Within MACE-MPA-0 (machine-learned potential), ordered Cr3Sn0.75Si0.25 in Fm-3 is found to have an E_f of 0.15 eV atom⁻¹.

BaSrMgPd in R3m was studied in r2SCAN+SOC, where its E_f equals -0.34 eV atom⁻¹.

Within DFT-PBEsol, Co2IrCu3Al3 in Fmm2 is found to have an E_f of -0.28 eV atom⁻¹.

BaCa3Pd in P63/mmc was studied in vdW-DF2 (remark: doubtful: it includes the strain energy of another functional's geometry), where its E_f equals -0.38 eV atom⁻¹.